Compound	Method	Remark	Thermodynamic energy threshold E_thr at 0 K [eV]
the gas-phase ion-pair formation e⁻ + CoMe(CO) → Co(CO)⁺ + CH3⁻ + e⁻	r2SCAN-D4//ωB97X-D3(BJ)	not checked against measurements	10.02